{"formula": "cyclo[CH(SiI3)CHCHCHCH] adsorbed on Si-terminated ZrSi2(021) (axes c < a < b)", "xc": "rev-vdW-DF2", "d_min(C–Si), adsorbate C to surface Si [Å]": 2.00, "max. I-Si bond length (adsorbate) [Å]": 2.47, "silicon–carbon bond length in the adsorbate [Å]": 1.91, "longest C-C bond length in the adsorbate [Å]": 1.56}
{"formula": "zinc-blende GaAs", "sg": "F-43m", "case": "Cu on Ga's site, net spin 2 μB at charge 0 and 1 μB at charge -1", "xc": "DFT-r2SCAN", "remark": "depends on the cell's size; such values missed their lab check", "emission FWHM at 0 K for electron capture in charge state 0 [eV]": 0.08, "PL FWHM (0 K, hole capture, initial charge -1) [eV]": 0.07}
{"formula": "amorphous In-Zn-O with In:Zn = 2:1", "case": "Zn atom (neighbours O at 1.93, 1.99 and 2.04 Å; H at 1.62 Å; nearest metal Zn at 2.81 Å; 1.62 Å from the defect) at an O vacancy holding one H (charge +1; as H on metal; the missing O was bonded to 2 In and 2 Zn; nearest metals Zn at 1.8 Å, Zn at 2.0 Å, In at 2.1 Å, In at 3.0 Å and In at 3.7 Å)", "xc": "LAK on r2SCAN geometries", "remark": "such values missed their lab check; a learned potential made the glass; includes a lasting rearrangement of the glass", "⁶⁷Zn quadrupolar coupling constant C_Q [MHz]": 35.6, "asymmetry parameter of the nuclear quadrupole interaction": 0.48}
{"formula": "bare Ag(111)", "case": "ordered monolayer of the amine C8H19N (R-NH2 → RNH2*, R = octyl), 3.97 molecules per nm², 2 per cell", "xc": "BEEF-vdW on rev-vdW-DF2 geometries", "remark": "not checked against measurements", "work function of the surface without the monolayer [eV]": 4.64}
{"formula": "CoAl", "sg": "Pm-3m", "case": "randomly placed interstitial C atoms, 2.8 per 100 lattice sites, begun with parallel moments", "xc": "DFT-PBEsol", "closest C···C contact [Å]": 3.46, "minimum C–Al nearest-neighbor distance [Å]": 2.03, "minimum C–Co nearest-neighbor distance [Å]": 1.70, "closest Al···Al contact [Å]": 2.71, "minimum Al–Co nearest-neighbor distance [Å]": 2.33, "closest Co···Co contact [Å]": 2.60}
{"formula": "4H-silicon carbide", "case": "Ru incorporated on the Si sublattice, 4H polytype, charge +1, spin 1/2, on the hexagonal site of Si, about C1 symmetry, nucleus: Si with 4 C at 1.88 to 1.91 Å, 3.1 Å from the atom with the most spin", "xc": "PBEsol on HSE06 geometries", "remark": "sensitive to the k-mesh; the isotropic part lacks core polarization", "²⁹Si a_iso [MHz]": -25.7, "A_dip(²⁹Si) (A∥ = A_iso + 2A_dip) [MHz]": -3.80}
{"formula": "amorphous Ga-Zn-O with Ga:Zn = 1:5", "case": "Ga atom (bonded to 4 O; 3.16 Å from the defect) at an O vacancy (charge 0; the missing O was bonded to 1 Ga and 3 Zn; nearest metals Zn at 1.6 Å, Ga at 1.6 Å, Zn at 2.4 Å, Zn at 2.4 Å and Ga at 3.2 Å)", "xc": "HSE06 on r2SCAN geometries", "remark": "such values missed their lab check; a learned potential made the glass", "gallium-71 quadrupolar coupling C_Q [MHz]": 15.6}
{"formula": "Si-Cl bond cleavage in Si(SiH3)3-Cl (cluster model of halogen-etched Si) by aqueous OH⁻", "case": "explicit solvation by 4 further H2O, 1 mol dm⁻³ etchant, by an associative mechanism", "xc": "PBE0-D3(BJ)/SMD//B3LYP-D4", "remark": "this method missed its lab check; no saddle was found, so a constrained structure stands in for it", "first transition-state free energy referenced to the reactants at infinite separation (silicon–oxygen bond formation, 25 °C) [kJ/mol]": 34.7}